Simulation summary

Calculations on Y4SnN3 (P63/mmc) with r2SCAN yield a G of 85.8 GPa, a Young's modulus of 210 GPa, a Poisson ratio of 0.22, a crystallographic density Dx of 6.08 g/cc, a modulus of hydrostatic compression of 126 GPa and a universal elastic anisotropy (AU) of 0.01.